{"compound": "Si2H6(a) → SiH3SiH2(a) + H(a) on the Mo(321) surface with a preadsorbed iodine density of 6.3 atoms/nm²", "system": "1.11 nm² surface supercell", "method": "optB88-vdW//rev-vdW-DF2", "remark": "the same calculation in rev-vdW-DF2 missed its lab check on clean surfaces' barriers; the layer rearranges into a higher form than its reference, and a lower one may exist; the saddle is mainly another motion than the bond's breaking", "energy of the transition state relative to the gas-phase reactant [eV]": -1.05}
{"compound": "surface reaction SiH(CH3)3_ads → SiH(CH3)2_ads + CH3_ads on Ir(111) with a Cl precoverage of 7.8 × 10¹⁴ atoms/cm²", "system": "1.03 nm² surface supercell", "method": "RPBE//rev-vdW-DF2", "remark": "the saddle has no imaginary mode on a rigid slab; the layer rearranges into a higher form than its reference, and a lower one may exist; the search may have missed a lower arrangement of the layer; the saddle is mainly another motion than the bond's breaking", "energy of the transition state relative to the gas-phase reactant [eV]": 4.06, "energy of the transition state less that on the clean surface, both relative to the gas [eV]": 2.35}
{"compound": "the reaction HCHO* → HCO* + H* on Ru(0001) precovered with 1.9 (MeCp) per nm²", "system": "1.59 nm² cell", "method": "optB88-vdW//rev-vdW-DF2", "remark": "the same calculation in rev-vdW-DF2 missed its lab check on clean surfaces' barriers; any barrier to entering the layer is left out", "energy of the transition state relative to the gas-phase reactant [eV]": -1.22}